monoclinic Ni4GeSi3 (P21, monoclinic) by SevenNet-l3i5 (machine-learned potential) => formation enthalpy -0.37 eV per atom
tetragonal Hg2SeS (P-4m2, tetragonal), biaxially strained by -3.6% in the (100) plane, cell otherwise fixed by DFT-LDA => energy relative to the unstrained structure 31.55 meV per atom, average in-plane normal stress (+ tensile, − compressive) -5.651 GPa
NbZrGe2Si8 (Amm2) by MACE-MPA-0 (machine-learned potential) (remark: without LO-TO splitting) => highest phonon wavenumber at q = 0 (without LO–TO splitting) 335 1/cm
zinc-blende InAs (F-43m) by HSE03 => calculated lowest direct band-gap energy E_dir 0.294 eV; vs measured: band gap = 0.36 eV (sphalerite, at Γ)
monoclinic Ga3Al3NAs5 (Pm, monoclinic), ε_[001] = +2.4%, uniaxial by DFT (PBEsol) => length of lattice vector a 5.312 Å, b-axis lattice constant 3.850 Å, c 12.01 Å, density 4.590 g/cm^3, mean NN distance 2.278 Å, minimum first-shell coordination distance d_min of Al 1.928 Å
gamma-SnF2 (P41212), +2% biaxial strain in the (001) plane, other dimensions held by DFT (PBEsol) => energy relative to the unstrained structure 0.578 meV per atom, average in-plane normal stress (+ tensile, − compressive) 0.820 GPa
tetragonal PbHgSe2 (P-4m2, tetragonal) by MS2 => calculated bandgap 0.29 eV
rhombohedral Mo6Cu7 (R-3m, rhombohedral), biaxial ε∥ = +3%, (0001) plane by MACE-MPA-0 (machine-learned potential) => V/N 13.9 Å³ per atom